Interstitial gallium (Ga_{i}) in wolframite-type GaTaO4 [P2/c, monoclinic] was studied in r2SCAN with HSE06 band edges (remark: further charges may be stable), where its ZPL for capture of a valence-band hole (initial charge state +2) equals 4.20 eV, its Franck–Condon relaxation energy on hole trapping by the +2 charge state equals 1.10 eV, its average phonon energy for hole capture in charge state +2 equals 69 meV, its Huang–Rhys factor S (lower bound, hole capture, q = +2) equals 15.9, its classical hole capture barrier from the configuration coordinate diagram (initial charge +2) equals 2.19 eV and its peak photon energy emitted if hole capture by the +2 charge state is radiative equals 3.10 eV.
Within DD-RSH-CAM, an indium-for-tin substitution (InSn) in BiSnBS4 [P21, monoclinic] (remark: further charges may be stable) is found to have a (+/-) thermodynamic transition level above the valence band edge of 1.12 eV and a (+/-) thermodynamic transition level below the conduction band edge of 1.11 eV.
Within r2SCAN+rVV10 with HSE06 band edges, a fluorine-for-selenium substitution (FSe) in Ag2InAlSe4 [I-4, tetragonal] (in the growth regime where the defect forms most readily) is found to have a defect formation enthalpy with the Fermi energy at midgap of 1.83 eV.
Within r2SCAN with HSE06 band edges, an oxygen-for-fluorine substitution (OF) in CsAu2F7 [C2/c, monoclinic] (reduced coordinates (0, 0.68, 0.25), position 4e) (remark: further charges may be stable) is found to have a ZPL for capture of a valence-band hole (initial charge state -1) of 2.92 eV, a Franck–Condon relaxation energy on hole trapping by the -1 charge state of 0.63 eV, an average phonon energy for hole capture in charge state -1 of 48 meV, a classical hole capture barrier from the configuration coordinate diagram (initial charge -1) of 2.09 eV, a peak photon energy emitted if hole capture by the -1 charge state is radiative of 2.29 eV and a PL band width W(300 K) for hole capture by the -1 state of 0.48 eV.
The interchange of one Ca atom and one Fe atom in perovskite CaFeO3 [Pnma, orthorhombic] (charge: 0) was studied in r2SCAN+U, where its formation energy of a pair of neighbouring anti-site defects equals 2.94 eV.
Within r2SCAN meta-GGA, the nitrogen–chlorine complex (NO–ClO) in monoclinic Ga2O3 is found to have a lowest energy found at a separation of 4.01 Å relative to the nearest-neighbor pair (charge state 0) of 0.23 eV and a lowest energy found at a separation of 4.41 Å relative to the nearest-neighbor pair (charge state 0) of 0.40 eV.
Within r2SCAN meta-GGA, MgRu2O6 [P42/mnm, tetragonal] is found to have a magnetization M of 0.00 Bohr magnetons per atom.
The (103) surface plane of CuIn2AsSe2 [I-4m2, tetragonal] (top layer a half-occupied layer of CuIn2, then Se) was studied in r2SCAN+rVV10, where its WF equals 4.44 eV.
The (10-1) surface plane of Ca2ZnAsN [P21/m, monoclinic] (top layer As, then CaZn) was studied in r2SCAN meta-GGA, where its Δz of surface As (positive away from the slab center) equals -0.26 angstrom.
Within r2SCAN with HSE06 band edges, a zirconium monovacancy (VZr) in ZrSi2O6 [C2/c, monoclinic] (in the growth regime where the defect forms most readily) (remark: further charges may be stable) is found to have a defect formation enthalpy with the Fermi energy at midgap of 5.80 eV.
A selenium monovacancy (VSe) in NaCl-type BaSe was studied in DD-RSH-CAM (remark: further charges may be stable), where its (2+/+) thermodynamic transition level above the valence band edge equals 2.01 eV, its (2+/+) thermodynamic transition level below the conduction band edge equals 1.43 eV, its (+/0) thermodynamic transition level above the valence band edge equals 3.15 eV and its (+/0) thermodynamic transition level below the conduction band edge equals 0.29 eV.
Within r2SCAN meta-GGA, the (001) surface plane of AgCd2AlO4 [I-42m, tetragonal] (top layer a half-occupied layer of Cd, then 2 O) is found to have a surface energy γ of 1.28 J m⁻².
A terbium-for-barium substitution (TbBa) in BaSi4O9 [P321, trigonal] was studied in HSE06 hybrid DFT (remark: 4f levels left out), where its (+/0) thermodynamic transition level above the valence band edge equals 4.69 eV and its (+/0) thermodynamic transition level below the conduction band edge equals 1.76 eV.
Within r2SCAN+rVV10 with HSE06 band edges, interstitial Fe in zinc-blende GaSb [F-43m] (remark: further charges may be stable) is found to have a number of unpaired electrons (q = +1) of 3 and a number of unpaired electrons (q = 0) of 2.
Within r2SCAN with HSE06 band edges, hydrogen in an interstitial position (H_{i}) in Mg5ZnO6 [C2/m, monoclinic] (in the growth regime where the defect forms most readily) is found to have a defect formation energy at the valence band maximum (q = +1) of -0.59 eV and a defect formation energy at the valence band maximum (q = -1) of 8.16 eV.
An erbium-for-mercury substitution (ErHg) in HgZnS2 [P-4m2, tetragonal] was studied in HSE06 hybrid DFT (remark: 4f levels left out), where its (+/0) thermodynamic transition level above the valence band edge equals 1.54 eV and its (+/0) thermodynamic transition level below the conduction band edge equals 0.00 eV.